## In2ZnTeSe3 (space group P1)
HSE06 + spin-orbit coupling results
ni at 900 K: 1.3e+15 cm⁻³

## 1T-PtS2 (space group P-3m1), at 300 K
r2SCAN+rVV10 results
frequency below which phonons contribute 50% of κL in 100 nm grains: 98 cm⁻¹
frequency below which phonons contribute 90% of κL in 100 nm grains: 158 cm⁻¹

## SrCa3Sn2 (space group Pmc21)
HSE06 + spin-orbit coupling results
intrinsic Seebeck coefficient along the c axis at 300 K: 715 uV/K
intrinsic Seebeck coefficient along the c axis at 600 K: 340 uV/K
intrinsic Seebeck coefficient along the c axis at 900 K: 190 uV/K

## AlIn2As3 (space group I-4m2), valence-band holes
r2SCAN + spin-orbit coupling results
remark: The undoped crystal's own electrons and holes change the coefficient by 10 μV/K or more up to 10¹⁸ per cm³ at 900 K, and the second set's often at heavier doping and lower temperature too. Those values hang on the gap, and on giving electrons and holes the same relaxation time. r2SCAN usually makes a gap too narrow. HSE06 gives these bands a gap of 1.03 eV
thermoelectric power at 300 K and a carrier density of 1e+18 cm⁻³: 389 uV/K
thermoelectric power at 300 K and a carrier density of 1e+19 cm⁻³: 227 uV/K
thermoelectric power at 300 K and a carrier density of 1e+20 cm⁻³: 111 uV/K
thermoelectric power at 300 K and a carrier density of 1e+21 cm⁻³: 44 uV/K

## Ag3Rb3P2 (space group R-3m)
r2SCAN+rVV10 results
F_vib(50 K): 21 meV atom⁻¹
F_vib(100 K): 13 meV atom⁻¹
F_vib(200 K): -17 meV atom⁻¹
F_vib(298 K): -57 meV atom⁻¹
F_vib(600 K): -226 meV atom⁻¹
F_vib(1000 K): -510 meV atom⁻¹

## Y2O2Se (space group P-3m1), at 300 K
DFT (r2SCAN) results
lattice thermal conductivity along the a axis within a single 100 nm grain: 10 W/m·K
grain-interior phonon thermal conductivity parallel to b at 100 nm grain size: 10 W/m·K
lattice thermal conductivity along the c axis within a single 100 nm grain: 8.5 W/m·K

## CrAlNiO4 (space group P4_1), temperature: 300 K
r2SCAN+U results
Λ_median of heat-carrying phonons: 35 nm
median vg (heat carriers): 3.9 km/s
median lifetime of the phonons responsible for heat conduction: 7.5 ps

## inverse spinel copper(II) gallate (space group Imma)
hybrid DFT (HSE06) results
electronic part of the relative permittivity (εel): 3.98
refractive index: 1.99
double refraction: 0.077
below-gap reflectance: 0.110
electronic polarisability: 8.50 Å³ per formula unit

## ZnRh2Mo (space group P4/mmm)
DFT (r2SCAN) results
transition temperature Tc calculated with μ* set to 0.10: 2.2 K
transition temperature Tc calculated with μ* set to 0.16: 0.64 K

## CoNbB2 (space group Pnma)
DFT (r2SCAN) results
average frequency weighted by the Nb partial VDOS: 208 cm⁻¹
average frequency weighted by the Co partial VDOS: 246 cm⁻¹
average frequency weighted by the B partial VDOS: 585 cm⁻¹

## alpha-plumbic oxide, n-type conduction
r2SCAN + spin-orbit coupling results
remark: The undoped crystal's own electrons and holes change the coefficient by 10 μV/K or more up to 10¹⁹ per cm³ at 300 K, up to 10¹⁹ at 600 K and up to 10²⁰ at 900 K, and the second set's often at heavier doping and lower temperature too. Those values hang on the overlap, and on giving electrons and holes the same relaxation time. r2SCAN can close a real gap
thermoelectric power at 600 K and a carrier density of 1e+18 cm⁻³: -59 uV/K
thermoelectric power at 600 K and a carrier density of 1e+19 cm⁻³: -60 uV/K
thermoelectric power at 600 K and a carrier density of 1e+20 cm⁻³: -53 uV/K

## BaSO4 (space group Cmcm)
DFT (r2SCAN) results
highest polar LO phonon frequency: 1201 cm⁻¹